DFT (r2SCAN) gives the Si-terminated fluorite CoSi2(111) / 14.7 O atoms per nm² / Si-terminated fluorite CoSi2(111) junction (listed from the bottom up, close-packed rows parallel, the two leads twinned) (remark: an idealized interface) a d_min(O-Si) of 1.60 Å and a d_min(O-Co) of 2.11 Å.